{"compound": "tetragonal In2CuMnS4", "space_group": "I-42m, #121", "system": "neutral In vacancy, simulation box of 32 atoms", "method": "PBEsol+DMFT", "largest persistent d-electron local moment in the paramagnet [Bohr magnetons]": 4.480, "maximum instantaneous local moment of a d shell [Bohr magnetons]": 4.525}
{"compound": "orthorhombic Nb2Mo2O9N", "space_group": "Imma, #74", "system": "widely separated impurity pair", "method": "PBEsol+DMFT", "largest persistent d-electron local moment in the paramagnet [Bohr magnetons]": 0.066, "maximum instantaneous local moment of a d shell [Bohr magnetons]": 1.422}
{"compound": "Co5Pt3Pd2", "space_group": "P4/mmm", "method": "PBEsol+DMFT", "largest persistent d-electron local moment in the paramagnet [Bohr magnetons]": 1.797, "maximum instantaneous local moment of a d shell [Bohr magnetons]": 1.937}
{"compound": "CoGa2Al6", "space_group": "P-62m", "system": "(10-10) surface, 5.9 Å film", "method": "PBEsol+DMFT", "largest persistent d-electron local moment in the paramagnet [Bohr magnetons]": 0.103, "maximum instantaneous local moment of a d shell [Bohr magnetons]": 1.306, "mass enhancement factor": 1.074}
{"compound": "tetragonal FeCo4Al3", "space_group": "P4/mmm, #123", "system": "(110) face, 6.0 Å slab", "method": "PBEsol+DMFT", "largest persistent d-electron local moment in the paramagnet [Bohr magnetons]": 2.546, "maximum instantaneous local moment of a d shell [Bohr magnetons]": 2.769}
{"compound": "hexagonal Ti3Co2Li3", "space_group": "P-62m, #189", "method": "PBEsol+DMFT", "largest persistent d-electron local moment in the paramagnet [Bohr magnetons]": 0.187, "maximum instantaneous local moment of a d shell [Bohr magnetons]": 1.676, "mass enhancement factor": 1.237}
{"compound": "tetragonal Ti2CrRh2CoAl2", "space_group": "P-4m2, #115", "method": "PBEsol+DMFT", "largest persistent d-electron local moment in the paramagnet [Bohr magnetons]": 2.202, "maximum instantaneous local moment of a d shell [Bohr magnetons]": 2.797}
{"compound": "L12 CoPt3", "system": "Ta substitutional on Co, substituted fraction x = 1/8", "method": "PBEsol+DMFT", "largest persistent d-electron local moment in the paramagnet [Bohr magnetons]": 1.754, "maximum instantaneous local moment of a d shell [Bohr magnetons]": 1.978}